crystal & symmetry & case & measured & method & remark & result \\
\hline
Ru$_{3}$LaSi$_{2}$ & No. 191 & Ba substitutional on La (BaLa), substituted fraction x = 1/6 & - & RPBE & - & density of states within about 0.4 eV of the Fermi level 0.555 states/eV per atom \\
WNbCN & No. 156 & Ta substitutional on Nb (TaNb), Ta doping level: 25% & - & rev-vdW-DF2 & - & density of states within about 0.4 eV of the Fermi level 0.245 states/eV per atom \\
ordered Si$_{1.5}$Ge$_{0.5}$C & No. 25 & - & - & GGA-PBEsol & - & density of states within about 0.4 eV of the Fermi level 0.133 states/eV per atom \\
Mo$_{2}$W$_{3}$Ta$_{2}$ & No. 42 & Nb substitutional on W (NbW) (next to 4 Mo and 4 W), Nb doping level: 8.33% & - & GGA-PBE & - & density of states within about 0.4 eV of the Fermi level 0.536 states/eV per atom \\
Nb2C & P-3m1 & Ta substituting for Nb, 1 in 18 & - & GGA-PBE & - & density of states within about 0.4 eV of the Fermi level 0.488 states/eV per atom \\
Al$_{10}$WNb & No. 149 & - & - & GGA-PBE & doubtful & density of states within about 0.4 eV of the Fermi level 0.297 states/eV per atom \\
AlB2-type TaB$_{2}$ & No. 191 & Nb substitutional on Ta (NbTa), Nb doping level: 25% & - & PW91 & - & density of states within about 0.4 eV of the Fermi level 0.325 states/eV per atom \\
C14 Laves phase Os$_{2}$Lu & - & - & - & optB88-vdW & - & density of states within about 0.4 eV of the Fermi level 0.903 states/eV per atom \\
Al$_{3}$CuNiPt & No. 139 & neutral Al-on-Cu antisite defect (AlCu), cell size N$_{atoms}$ = 24 & - & GGA-PBE & - & density of states within about 0.4 eV of the Fermi level 0.253 states/eV per atom \\
WTaN$_{2}$ & No. 156 & with -1.2% equibiaxial strain applied parallel to (0001) & - & revTPSS & - & density of states within about 0.4 eV of the Fermi level 0.375 states/eV per atom \\
Al$_{2}$Ta$_{3}$Zr$_{3}$C$_{4}$ & No. 164 & N substitutional on C (NC) (site 2 of 2), N doping level: 8.33% & - & DFT-LDA & - & density of states within about 0.4 eV of the Fermi level 0.329 states/eV per atom \\
BiRh$_{4}$ZrLi$_{2}$ & No. 166 & - & - & r²SCAN+rVV10 & - & density of states within about 0.4 eV of the Fermi level 0.305 states/eV per atom \\
NiTeSe & No. 156 & neutral Se vacancy (VSe), cell size N$_{atoms}$ = 27 & - & rev-vdW-DF2 & - & density of states within about 0.4 eV of the Fermi level 0.542 states/eV per atom \\
CuSr$_{2}$O$_{4}$ & No. 139 & Ni substitutional on Cu (NiCu), substituted fraction x = 1/5 & - & DFT-LDA & doubtful & density of states within about 0.4 eV of the Fermi level 0.470 states/eV per atom; spin polarisation near the Fermi level -9.42 % \\
TaCrC$_{2}$ & No. 174 & - & - & revPBE & - & density of states within about 0.4 eV of the Fermi level 0.460 states/eV per atom \\
CuPtAsS$_{2}$ & No. 36 & neutral S vacancy (VS) (next to 1 As, 2 Cu and 1 Pt), cell size N$_{atoms}$ = 30 & - & optB88-vdW & doubtful: the average over energy may be far from the value at the Fermi level itself, and can even change the other way & density of states within about 0.4 eV of the Fermi level 0.260 states/eV per atom \\
δ-WN & - & O substitutional on N (ON), doped with 25% oxygen and biaxially strained by +0.8% in the (0001) plane & - & DFT-LDA & - & density of states within about 0.4 eV of the Fermi level 0.469 states/eV per atom \\
MoTa$_{3}$Se$_{8}$ & No. 1 & neutral Ta vacancy (VTa) (site 3 of 3), cell size N$_{atoms}$ = 24 & - & optB88-vdW & - & density of states within about 0.4 eV of the Fermi level 0.495 states/eV per atom \\
bcc Fe & Im-3m & - & ordered moment 2.18 μB (for Fe, spin moment, 3d plus 4s, neutron diffraction) & DFT-LDA & - & density of states within about 0.4 eV of the Fermi level 1.000 states/eV per atom; spin polarisation near the Fermi level 28.45 %; largest spin moment on one atom 2.132 μB \\
Hf$_{5}$CN$_{4}$ & No. 87 & neutral N vacancy (VN), cell size N$_{atoms}$ = 30 & - & GGA-PBEsol & - & density of states within about 0.4 eV of the Fermi level 0.287 states/eV per atom \\
δ-TiH2 & Fm-3m & - & - & r²SCAN & - & density of states within about 0.4 eV of the Fermi level 0.451 states/eV per atom \\
4H-Ag & P63/mmc & - & - & GGA-PBE & doubtful & density of states within about 0.4 eV of the Fermi level 0.276 states/eV per atom \\
ordered Hf$_{0.6}$Zr$_{0.4}$N & No. 71 & - & - & r²SCAN & - & density of states within about 0.4 eV of the Fermi level 0.296 states/eV per atom \\
Sn$_{6}$CuAu$_{4}$Ag & No. 146 & - & - & LAK & - & density of states within about 0.4 eV of the Fermi level 0.340 states/eV per atom \\